TiSnS₂TeSe, ultrathin sheet by MACE-MPA-0 (machine-learned potential) => E_mix (reference: TiSnS₂Se₂ and TiSnS₂Te₂ sheets of the same type) -1.335 meV/atom